Computed values

crystal  symmetry  case  method  remark  result
InAuO  Cmme, no. 67  -  MACE-MPA-0 (machine-learned potential)  -  highest Gamma-point phonon wavenumber of the calculated cell 543.0 cm^-1
Sr₃Ti₂SnO₉  P4/mmm, no. 123  -0.8% axial strain in the [001] direction  PBEsol  doubtful  orientationally averaged effective hole mass (harmonic average) 1.119 m_0